{"compound": "Cd4HgS3Te2", "space_group": "R3m", "method": "r²SCAN", "lowest zone-center optical phonon frequency (negative if imaginary) [cm-1]": 19.77}
{"compound": "Rb2ZnSiTe4", "space_group": "I-42m", "method": "GGA-PBEsol", "bulk modulus [GPa]": 20}
{"compound": "NbCuRhAl", "space_group": "P4mm", "method": "LAK", "remark": "doubtful: it includes the strain energy of another functional's geometry", "E_form [eV per atom]": -0.45}
{"compound": "Cr2Mn3Al", "space_group": "P4/mmm", "system": "at p = 10 GPa", "method": "MVS", "electronic density of states near the Fermi level (within about 0.2 eV) [states/eV per atom]": 0.676}
{"compound": "ScRuNiGa", "space_group": "F-43m", "method": "GAM", "remark": "without LO-TO splitting", "highest phonon wavenumber at q = 0 (without LO–TO splitting) [cm-1]": 277}
{"compound": "Ba4MgS5", "space_group": "R-3m", "method": "r²SCAN", "E_form [eV per atom]": -2.20}
{"compound": "Sc2TaNbGe2", "space_group": "P-4m2", "method": "HISS+SOC", "electronic density of states near the Fermi level (within about 0.2 eV) [states/eV per atom]": 0.764}
{"compound": "Mg2LaZn2", "space_group": "I4/mmm", "system": "-3% biaxial strain in the (110) plane, other dimensions held", "method": "SevenNet-l3i5 (machine-learned potential)", "lowest zone-center optical phonon frequency (negative if imaginary) [cm-1]": 64.27}
{"compound": "alpha-Sn", "space_group": "Fd-3m", "system": "-1% uniaxial strain along [110]", "method": "r²SCAN", "electronic density of states near the Fermi level (within about 0.2 eV) [states/eV per atom]": 0.030, "ΔE vs. the undeformed cell [meV atom⁻¹]": 0.720, "uniaxial stress (tension positive) [GPa]": -0.656}
{"compound": "ZrHfNbN3", "space_group": "P3m1", "method": "PBEsol+DMFT", "maximum long-time d-shell magnetic moment in the paramagnetic phase [μB]": 0.115, "largest unscreened (instantaneous) d-shell local moment [μB]": 1.606, "quasiparticle mass enhancement": 1.055}
{"compound": "HfMoGa", "space_group": "Imma", "method": "r2SCAN+SOC", "volume per atom [Å3/atom]": 17.2}
{"compound": "Fr2AsOCl3F2", "space_group": "Cm", "method": "GGA-PBEsol", "volume per atom [Å3/atom]": 27.0}
{"compound": "SnPb2CGe2", "space_group": "I-4m2", "method": "r²SCAN", "lowest zone-center optical phonon frequency (negative if imaginary) [cm-1]": 40.03}
{"compound": "L11 PtPd", "method": "r²SCAN", "product of resistivity and electron mean free path in the ab plane [10⁻¹⁶ Ω m²]": 4.278, "product of resistivity and electron mean free path along the c direction [10⁻¹⁶ Ω m²]": 5.026}
{"compound": "NiAgAl2", "space_group": "R3m", "method": "GGA-PBEsol", "bulk modulus [GPa]": 117}
{"compound": "AgAl3As2Te2", "space_group": "P-4m2", "system": "under biaxial strain of +1.6% in the (100) plane, other dimensions fixed", "method": "r²SCAN", "lowest zone-center optical phonon frequency (negative if imaginary) [cm-1]": 35.31}
{"compound": "Al2NP", "space_group": "Pmc21", "method": "r²SCAN", "distance from Al to its farthest first-shell neighbor [Å]": 1.980}
{"compound": "TaCoNi", "space_group": "Imma", "method": "EAM (force field)", "bulk modulus [GPa]": 183}
{"compound": "Nb5Pd", "space_group": "Cmmm", "system": "(010) biaxial strain, ε = -1%", "method": "r²SCAN", "lattice constant a [Å]": 4.613, "cell parameter along the b axis [Å]": 13.65, "unit cell dimension c [Å]": 3.287, "density ρ [g cm⁻³]": 9.160, "average nearest-neighbor distance [Å]": 2.796, "shortest Nb–X distance (X in the first shell) [Å]": 2.765}
{"compound": "Rb2SrCd2S4", "space_group": "C2/m", "system": "(001) biaxial strain, ε = -1%", "method": "r²SCAN", "remark": "without LO-TO splitting", "highest phonon wavenumber at q = 0 (without LO–TO splitting) [cm-1]": 299}
{"compound": "Mg2CuGaSe4", "space_group": "I-42m", "system": "ε_[110] = +1.6%, uniaxial", "method": "r²SCAN", "lattice constant a [Å]": 5.826, "unit cell dimension c [Å]": 11.39, "density ρ [g cm⁻³]": 4.276, "average nearest-neighbor distance [Å]": 2.467, "shortest Mg–X distance (X in the first shell) [Å]": 2.559, "distance from Mg to its farthest first-shell neighbor [Å]": 2.565}
{"compound": "scheelite-type SrMoO4", "space_group": "I41/a", "system": "+1.5% biaxial strain in the (100) plane", "method": "HSE", "calculated E_g [eV]": 5.20}
{"compound": "HfTe", "space_group": "I41md", "system": "sheared by +2.25% between the [110] and [001] axes", "method": "TM", "calculated E_g [eV]": 0.00}
{"compound": "Ge7S2Se2Te3", "space_group": "C2/m", "method": "GGA-PBEsol", "lowest zone-center optical phonon frequency (negative if imaginary) [cm-1]": -100.3}
{"compound": "CaBi2ZrO6", "space_group": "R3", "method": "r2SCAN+D3(BJ)", "volume per atom [Å3/atom]": 14.8}
{"compound": "IrPt4", "space_group": "I4/m", "system": "ε_[110] = +2%, uniaxial", "method": "SCAN", "volume per atom [Å3/atom]": 14.6}
{"compound": "MgBeHg2Te4", "space_group": "I-42m", "method": "r2SCANh", "calculated smallest direct gap [eV]": 1.509}
{"compound": "KS8", "space_group": "I-4m2", "method": "r2SCAN+D4", "electronic density of states near the Fermi level (within about 0.4 eV) [states/eV per atom]": 0.370}
{"compound": "YZrN2", "space_group": "C2/m", "method": "vdW-DF3-opt1", "calculated E_g [eV]": 0.00}
{"compound": "Ca2GaSbO6", "space_group": "C2/m", "method": "HSE", "average of the 6 shortest interatomic distances from the Ga site [Å]": 1.984}
{"compound": "Tm2In", "space_group": "P63/mmc", "system": "at p = 3 GPa", "method": "HSE", "remark": "doubtful: the cells may be in different spin or electronic states, so their differences needn't come from the stated change", "electronic density of states near the Fermi level (within about 0.2 eV) [states/eV per atom]": 0.365, "spin polarisation of the electronic states near the Fermi level [%]": -53.52, "maximum atom-resolved spin moment [μB]": 1.988}
{"compound": "ScPt5Al2", "space_group": "I4/mmm", "method": "GGA-PBEsol", "remark": "without LO-TO splitting", "highest phonon wavenumber at q = 0 (without LO–TO splitting) [cm-1]": 362}